First-principles data

With r2SCAN, we obtain for an O atom (bonded to 3 Ga; 2.88 Å from the defect) (the higher in shift of 2 such) at an O vacancy holding one H (charge -1; as H on metal; the missing O was bonded to 3 Ga; nearest metals Ga at 1.6 Å, Ga at 1.9 Å, Ga at 2.1 Å, Ga at 3.2 Å and Ga at 3.4 Å) in amorphous Ga$_2$O$_3$ (a-Ga$_2$O$_3$) (remark: not checked against measurements; a learned potential made the glass; metals trap two of the electrons; without the cell's charged background, about 0.2 eV higher per unit of positive charge; with the core hole its sign may differ) an O 1s BE shift (initial state only) vs. mean O BE of the defect-free film of 0.47 eV and a change in the atom's initial-state O 1s binding energy on introducing the defect of -0.13 eV. Calculations on manganese diffusion via vacancies in W$_2$C in P-31m (W-site substitutional–vacancy pair, vacancy also on the W site) with r2SCAN yield a QTAIM (Bader) net atomic charge of Mn at the saddle point of 0.71 e, a magnetic moment of Mn at the transition state of 2.81 μ_B, a relaxation volume at the saddle point of -5.5 Å^3, a closest Mn-C contact in the saddle-point configuration of 2.02 Å and a closest Mn-W contact in the saddle-point configuration of 2.54 Å. Calculations on a C atom (in C12H33HfN4; bonded to 2 H, N and C; C-N 1.46 Å, C-C 1.53 Å; one of 3 alike) of reacted Hf(NEtMe)4 (turned into C12H33HfN4 (with H from the slab, on O)) on a-Al$_2$O$_3$ (7.2 OH/nm²) (surface concentration Γ = 0.45 nm⁻²) with HSE06 ΔSCF on r2SCAN+rVV10 geometries (remark: not checked against measurements; one small patch, and a learned potential made the glass; the surface is metastable, as it has a lower form; other products may be lower) yield a C 1s core-level shift with respect to C bound to 2 H, N and C in gaseous TEMAH of -0.03 eV. Calculations on Al diffusion along the Σ13 (320)[001] symmetric tilt grain boundary in fcc Cu with RPBE (remark: the same calculation in r2SCAN missed its lab check) yield a solute segregation energy from the preferred site in bulk copper (negative for binding) of -0.12 eV. With TASK, we obtain for H_i close to the Ge(110)–GeO$_2$ boundary (1.3 Å inside a-GeO$_2$ from interface 2, O coordination number 1 (q = +1) and 1 (q = -1)) (remark: one site in one model; the H stays a proton, with its electrons on the stack's own atoms; its depth differs with its charge; the same calculation in HSE06 missed its lab check) an energy of the +1/-1 charge transition level above the valence-band maximum of germanium of 0.58 eV. Calculations on the reaction MeOH → OMe* + H* (dissociative adsorption) on pristine α-quartz SiO$_2$(0001) reconstructed to close the surface with siloxane bridges (1.44 nm² supercell) with rev-vdW-DF2//r2SCAN+rVV10 (remark: not checked against measurements) yield a reaction energy from separated reactants to product at the most stable site found of -0.77 eV. Calculations on a C atom (bonded to 4 Si at 1.77 to 1.87 Å; 2.8 Å from the defect's centre; 1.6 Å into the 4H-SiC from the interface at the Si face (0001) of 4H-SiC) at interstitial H (charge +1; 1.1 Å into the amorphous SiO2 from the interface at the Si face (0001) of 4H-SiC) in a stack of SiO$_2$ on the {0001} faces of 4H-SiC with PBEsol ΔSCF on HSE06 geometries (remark: atoms' shifts narrowly missed their lab check; one small model of the interface) yield a ΔE$_B$(C 1s) relative to the mean E$_B$ inside the 4H-SiC without the defect of 0.21 eV, a C 1s core-level shift in the initial-state approximation, relative to the average for atoms inside the 4H-SiC in the absence of the defect of 0.14 eV and a C 1s final-state shift with respect to the mean line in the interior of pristine 4H-SiC of 0.07 eV. Calculations on HF-induced Ge-Ge bond breaking in Ge(GeH$_3$)(OH)$_2$-GeH$_3$ (a germanium cluster model) in water (plus 6 explicit H2O, etchant conc. 1 M, proceeding associatively) with LC-ωPBE-D3(BJ)/SMD//B3LYP-D4 (remark: this method missed its lab check; the change with temperature is unreliable; ωB97M-V's barriers for Ge and SiGe are far above those from measured etch rates) yield a per-bond log10 TST rate (rate in s⁻¹) for 1 M etchant at T = 80 °C of -10.6. With RPBE//rev-vdW-DF2, we obtain for SiHCl2 adsorbed on Si-terminated NbSi2(10-12) precovered with 9.1 Cl per nm² (1.53 nm² cell) (remark: the same calculation in rev-vdW-DF2 missed its lab check on clean surfaces; the surface itself rearranges; the layer rearranges into a higher form than its reference, and a lower one may exist; the layer has a lower arrangement that the search missed; the search may have missed a lower arrangement of the layer; may include a further rebuilding of the surface) an E$_f$ [HCl(g)/SiH$_4$(g)/H$_2$(g) reference] of -0.48 eV. Calculations on the band of the antisymmetric N-C stretch of CH3 bonded to N (mixed with the rock of CH3 bonded to N; 2 modes per cell) at the reacting site after the step N-H* + HfCp(NMe2)3 → N-Hf(C5H5)(NMe2)2* + HNMe2 on (0001)-oriented β-Si$_3$N$_4$ with 6.0 NH$_2$ and 6.0 NH surface species per nm² (cell area 1.5 nm²) with r2SCAN+rVV10 (remark: the product may have lower forms) yield a mean internuclear distance r of the bonds taking part in the stretch of 1.451 Å, an interatomic force constant along the bond axis, from the Cartesian Hessian of 20.0 eV/Å² and an assigned motion's contribution to the vibrational band of 64 %. With PBEsol + Landauer transport, we obtain for F at the (11-23)[1-100] symmetric tilt grain boundary in hcp Ru (replacing Ru, 1.21 solute atoms per nm²) (remark: the same calculation in r2SCAN missed its lab check on pure metals' clean boundaries; may not be converged) an added area-specific resistance vs. the undoped boundary of 0.049 fΩ m², a resistance-area product of 0.697 fΩ m², an average reflection probability R of 54.7 % and a G/A (Landauer) of 0.7842 ×10¹⁵ S/m². Calculations on the gas-phase ligand exchange RhCl(PF3)2 + SiH(CH3)3 → RhH(PF3)2 + SiCl(CH3)3 with CCSD(T)//ωB97X-D3(BJ) (remark: not checked against measurements) yield a ΔH$_{rxn}$ at 298 K of -12.1 kJ/mol. Calculations on a Ga atom (neighbours O at 1.78, 1.84 and 1.90 Å; nearest metal Zn at 2.68 Å; 1.56 Å from the defect) with the most spin in its sphere at an O vacancy (charge +1; the missing O was bonded to 2 Ga and 1 Zn; nearest metals Ga at 1.6 Å, Ga at 2.0 Å, Zn at 2.4 Å, Zn at 3.1 Å and Zn at 3.2 Å) in amorphous Ga-Zn oxide (Ga:Zn = 1:1) with LAK on r2SCAN geometries (remark: not checked against measurements; a learned potential made the glass; the isotropic part lacks core polarization; this form is never the stable one in HSE06) yield a ⁶⁹Ga isotropic hyperfine coupling constant of 1737 MHz, a ⁶⁹Ga hyperfine tensor principal component with the smallest absolute value of 1657 MHz, a ⁶⁹Ga HFC tensor principal value of intermediate magnitude of 1658 MHz and a largest-magnitude ⁶⁹Ga A-tensor principal component of 1897 MHz. Calculations on Sn$_{\mathrm{Ga}}$–V$_{\mathrm{Ga}}$ in GaAs (charge -1, spin 1/2, about C1 symmetry, nucleus: Sn with 4 As at 2.58 to 2.61 Å, part of the defect, 4.6 Å from the atom with the most spin) with r2SCAN on HSE06 geometries (remark: probably depends on the cell's size; sensitive to the k-mesh) yield a Voronoi spin population of the atom of 0.001 electrons. Calculations on the reaction Si-H + NH3 → Si-NH2 + H2 of one molecule with one Si-H bond in hydrogenated amorphous silicon, with 10% H (modelled as H12Si108) (mean over 3 typical bonds) with r2SCAN+rVV10 (remark: barely checked against measurements; a learned potential made the glass; some cells of the glass have a lower form; probably about 0.2 eV too low, to judge by coupled cluster on molecules) yield an energy of the activated complex relative to the free gas and the bare glass of 1.25 eV. Calculations on F on O's site next to F on O's site in HfZrO4 in Pc (polar orthorhombic phase, Hf and Zr in alternate (001) planes, charge +1, spin 1/2, on the O site with 1 Hf and 2 Zr at a mean 2.11 Å and the O site with 2 Hf and 1 Zr at a mean 2.11 Å, about C1 symmetry, nucleus: Zr with 5 O at 2.13 to 2.22 Å and 2 F at 2.18 to 2.33 Å, with the most spin) with r2SCAN on HSE06 geometries (remark: hardly checked against measurements for such a metal; this charge is never the stable one; much of the isotropic part may be the PAW potential's error; the isotropic part is numerically unsure by about 3 MHz; the orbital term is left out, and may be large; the isotropic part lacks core polarization; in a test radical the isotropic part was over 25% off the all-electron value) yield a ⁹¹Zr isotropic hyperfine coupling constant of 78.7 MHz.